Simulation summary

DFT-r2SCAN gives a 2D form of AlBP2 (remark: doubtful: it includes the strain energy of another functional's geometry) a mixing energy relative to isostructural BP and AlP sheets of 219.4 meV/atom.